Computed values

Task: estimate the MACE-MPA-0 (machine-learned potential) result for V$_6$CSb in R-3 (remark: without LO-TO splitting).
Answer: top zone-centre optical mode 490 1/cm